DFT results

formula, space group, case, method, remark, result
dissociation of adsorbed H₂ into 2 H adatoms on Rh(111) with CH₂CHCH₂ preadsorbed at 3.0 nm⁻², -, surface cell area 1.01 nm², r2SCAN+rVV10//rev-vdW-DF2, the same calculation in rev-vdW-DF2 missed its lab check on clean surfaces' barriers; the slab's lower magnetic state isn't used, "reverse activation barrier from the separately adsorbed products 0.75 eV; energy of the transition state relative to the gas-phase reactant -0.50 eV; energy of the transition state less that on the clean surface, both relative to the gas 0.14 eV"
α-cristobalite SiO2(101) with 4.9 single silanols per nm², -, "surface O atom (bonded to Si, and to Sn of the adsorbate; 0.1 Å above the adsorbate-free surface's top heavy atom) beside the adsorbed product of the step O-H* + Sn(NMe2)4 → O-Sn(NMe2)3* + HNMe2, coverage 0.61 per nm²", r2SCAN+rVV10, the product may have lower forms, bond length O-Si 1.60 Å; bond length O-Sn (to the adsorbate) 1.95 Å
two-atom system of uncharged Au and Tl in free space, -, energetically lowest electronic state obtained, scalar-relativistic r2SCAN, -, highest occupied orbital energy (1 Å apart) -6.74 eV; highest occupied orbital energy (1.1 Å apart) -6.48 eV; highest occupied orbital energy (1.2 Å apart) -5.80 eV; highest occupied orbital energy (1.3 Å apart) -5.03 eV; highest occupied orbital energy (1.4 Å apart) -4.42 eV; highest occupied orbital energy (1.5 Å apart) -4.02 eV
LaRh3Si2, P6/mmm, r2SCAN structure, r2SCAN+SOC + Boltzmann transport with a constant relaxation time, the same calculation in r2SCAN missed its lab check on Hall coefficients for a constant mean free path; so anisotropic that a polycrystal's value can lie far from the mean, ordinary weak-field Hall coefficient at 295 K (negative if electron-like) (field along a) 0.627 ×10⁻¹⁰ m³/C; ordinary weak-field Hall coefficient at 295 K (negative if electron-like) (field along c) -8.40 ×10⁻¹⁰ m³/C; ordinary weak-field Hall coefficient at 295 K (negative if electron-like) (averaged over directions) -2.38 ×10⁻¹⁰ m³/C
gaseous W(OH)3⁻, -, "triplet, anion of: trihydroxotungsten", ωB97M-V//ωB97X-D3(BJ), "the singlet is spin-contaminated, so the true gap is probably about twice this", electronic energy of the singlet relative to the triplet 0.41 eV
the second transition state in the aqueous cleavage of the Sn-N bond of Sn(OH)3-NHSn(OH)3 (a cluster model of the oxidised surface of a nitride of Sn) by HCl, -, "3 further explicit waters, etchant at 1 mol/L, its parts already together, a path on which the metal first binds the new group; at this point: Sn-N breaks", B3LYP-D4/C-PCM, -, Sn-N distance (bond to the leaving group) 3.170 Å; magnitude of the imaginary frequency 140 cm-1
amorphous hydrogenated silicon carbide (a-SiC:H) containing 42 at.% hydrogen (Si₄₀C₄₄H₆₀ model), -, "reaction Si-Si + H2O → Si-OH + H-Si of one molecule with one Si-Si bond, at one 2.39 Å bond picked for a low transition state, with the attacked Si bonded to 2 C and 2 Si, and the leaving Si to 1 H, 2 C and 1 Si at angles of 98°, 116° and 116° to the bond", PBE0-D3(BJ) on r2SCAN+rVV10 geometries, "barely checked against measurements; the glass is a bond-switching model; probably about 0.2 eV too low, to judge by coupled cluster on molecules", transition-state energy (relative to the free gas and the empty glass) 1.48 eV; activation barrier (from the molecule's lowest state beside the bond) 1.66 eV
gaseous ZrI2, -, name: zirconium diiodide, CCSD(T)//ωB97X-D3(BJ), "not checked against measurements; a ground state's spin is unsure; probably a little low, as the bonds to iodine come out too short", anion vertical detachment energy 1.68 eV